Compound; Case; Theory; Remark; Result
Al_Si substitutional defect at the Si(001)/C49-TiSi₂(010) interface; 1.69×10¹⁴ cm⁻²; r²SCAN; "a nearly equal site gives another shift; an idealized interface; this method failed its lab check"; "electron injection barrier at the contact 0.60 eV; p-type Schottky barrier height 0.18 eV"
PtCoO₂/α-Ga₂O₃(0001); -; r2SCAN with HSE06 band edges; this method failed its lab check; "Φ_Bn 3.11 eV; Φ_Bp 1.52 eV"
NbTe₂/β-Ga₂O₃(001); -; r2SCAN with HSE06 band edges; this method failed its lab check; "Φ_Bn 0.47 eV; Φ_Bp 3.72 eV"
P4/nmm ZrSiSe(001) on I4/mmm Sr4As2O(001); -; r2SCAN+rVV10 with HSE06 band edges; this method failed a lab check: a barrier's change between two metals on one substrate; "Φ_Bn 1.49 eV; Φ_Bp 0.26 eV"
CaPb₃/Si(111); -; r2SCAN with HSE06 band edges; this method failed its lab check; "Φ_Bn 0.45 eV; Φ_Bp 0.67 eV"
Pd(001)/GaN(0001) interface with Ge on the Ga site; 1.42×10¹⁴ cm⁻²; r²SCAN; "the cell has a built-in field; a lone dopant may differ; an idealized interface; this method failed its lab check on Si and Ge"; "electron injection barrier at the contact 1.27 eV; p-type Schottky barrier height 1.08 eV"
VPt2 on α-Ga2O3(0001); -; r2SCAN with HSE06 band edges; this method failed its lab check; "Φ_Bn 0.91 eV; Φ_Bp 3.72 eV"
CoSi₂(111) (Fm3̄m)/CuAlSe₂(101) (I4̄2d) interface; -; r2SCAN+rVV10 with HSE06 band edges; this method failed a lab check: a barrier's change between two metals on one substrate; "Φ_Bn 1.10 eV; Φ_Bp 1.21 eV"
NbB on c-BN(110); -; r2SCAN with HSE06 band edges; this method failed its lab check; "Φ_Bn 3.20 eV; Φ_Bp 2.58 eV"
Ti₃O(0001) (P3̄1c)/La₂O₂S(0001) (P3̄m1) interface; -; r2SCAN+rVV10 with HSE06 band edges; this method failed a lab check: a barrier's change between two metals on one substrate; "Φ_Bn 0.66 eV; Φ_Bp 3.42 eV"
Ti/GaSb(110); -; r2SCAN with HSE06 band edges; "this method failed a lab check: a barrier's change between two contacts on one III–V crystal; this method failed a lab check: a barrier's change between two nitrides or other such compounds on Si or Ge"; "Φ_Bn 0.25 eV; Φ_Bp 0.29 eV"
CuAl(001) (C2/m)/ZnSe(100) (F4̄3m) interface; -; r2SCAN+rVV10 with HSE06 band edges; this method failed a lab check: a barrier's change between two metals on one substrate; "Φ_Bn 1.21 eV; Φ_Bp 1.14 eV"